{"formula": "MnPt4", "sg": "C2/m", "xc": "r2SCAN", "modulus of rigidity [GPa]": 86.1, "Young's modulus [GPa]": 230, "Poisson's ratio ν": 0.34, "volumetric mass density [g/cm^3]": 18.4, "bulk modulus −V(∂P/∂V) [GPa]": 233, "universal anisotropy index A^U": 0.42}
{"formula": "Co5Ta4", "sg": "I4/mmm", "xc": "r2SCAN", "formation energy per atom [eV per atom]": -0.06}
{"formula": "Hf6InSn", "sg": "P4/mmm", "xc": "r2SCAN", "modulus of rigidity [GPa]": 56.9, "Young's modulus [GPa]": 146, "Poisson's ratio ν": 0.28, "volumetric mass density [g/cm^3]": 12.6, "bulk modulus −V(∂P/∂V) [GPa]": 113, "universal anisotropy index A^U": 1.7}
{"formula": "In6La5Ca", "sg": "Cmmm", "xc": "r2SCAN", "K_0 [GPa]": 49}
{"formula": "TbRhIn5", "sg": "P4/mmm", "xc": "r2SCAN", "mean Bader basin volume V_Bader of Tb [Å³]": 18.5, "mean Bader basin volume V_Bader of Rh [Å³]": 21.3, "mean Bader basin volume V_Bader of In [Å³]": 23.9}
{"formula": "inverse Heusler RuFe2Si", "xc": "r2SCAN", "K_0 [GPa]": 230}
{"formula": "Ga8IrLa2", "sg": "P4/mmm", "xc": "r2SCAN", "spectral width of the hyperbolic regime [eV]": 0.00, "mean imaginary part of the interband dielectric function from 800 to 2500 nm": 43}
{"formula": "ZnIrZr", "sg": "Cmcm", "xc": "r2SCAN", "zz component of the Zr electric-field-gradient tensor in its principal axis system [×10²¹ V/m²]": 6.73, "η of the EFG at Zr": 0.45, "magnitude of the Zr quadrupole coupling constant [MHz]": 28.6, "frequency of the uppermost Zr NQR line [MHz]": 8.28, "zz component of the Zn electric-field-gradient tensor in its principal axis system [×10²¹ V/m²]": 9.66, "η of the EFG at Zn": 0.27}